First-principles data

Task: estimate the r2SCAN meta-GGA result for Na4CuPu3S8 [R-3m].
Answer: spontaneous magnetization 0.43 T and spin polarization P at the Fermi energy 100 %

Q: What does r2SCAN meta-GGA give for Na9GdSi4S12 [C2]?
A: The spontaneous magnetization is 0.15 T.

Q: What does r2SCAN meta-GGA give for VMn3Co4 [I4/mmm]?
A: The spontaneous magnetization is 1.72 T and the spin polarization P at the Fermi energy is 59 %.

Q: What does r2SCAN meta-GGA give for the Co-Ni-Sn compound CoNi6Sn [P-6m2]?
A: The spontaneous magnetization is 0.63 T and the spin polarization P at the Fermi energy is -67 %.

Q: What does r2SCAN meta-GGA give for Sc4Ni2RuIn [R-3m]?
A: The spontaneous magnetization is 0.066 T and the spin polarization P at the Fermi energy is -3 %.

Task: estimate the r2SCAN meta-GGA result for Sr2ZnSbO6 [P21/c].
Answer: spontaneous magnetization 0.092 T and spin polarization P at the Fermi energy -93 %

Q: What does r2SCAN meta-GGA give for Ti4CN [P2/m]?
A: The spontaneous magnetization is 0.16 T and the spin polarization P at the Fermi energy is 32 %.

Task: estimate the r2SCAN meta-GGA result for Y6ReO12 (yttrium rhenium oxide) [R-3].
Answer: spontaneous magnetization 0.046 T

Task: estimate the r2SCAN+U result for Ba5Y8Co4O21 (barium yttrium cobalt oxide) [I4/m].
Answer: spontaneous magnetization 0.26 T

Task: estimate the r2SCAN+U result for MnPaPu2O8 (manganese protactinium plutonium oxide) [Cmm2].
Answer: spontaneous magnetization 0.80 T

Task: estimate the r2SCAN meta-GGA result for Ca2YPtO6 (calcium yttrium platinum oxide) [P21/c].
Answer: spontaneous magnetization 0.091 T and spin polarization P at the Fermi energy -98 %

Q: What does r2SCAN+U give for Li4VF7 (lithium vanadium fluoride) [F-43m]?
A: The spontaneous magnetization is 0.16 T.

Q: What does r2SCAN meta-GGA give for BaYZn2Ge2 (barium yttrium zinc germanide) [P63/mmc]?
A: The spontaneous magnetization is 0.054 T and the spin polarization P at the Fermi energy is 24 %.

Task: estimate the r2SCAN meta-GGA result for Ni5As (nickel arsenide) [Cmmm].
Answer: spontaneous magnetization 0.36 T and spin polarization P at the Fermi energy -52 %

Q: What does r2SCAN+U+rVV10 give for Tl3WI2Cl6 [P-1]?
A: The spontaneous magnetization is 0.031 T and the spin polarization P at the Fermi energy is 62 %.

Q: What does r2SCAN+U give for Cs2NaCoF6 (cesium sodium cobalt fluoride) [C2/m]?
A: The spontaneous magnetization is 0.27 T.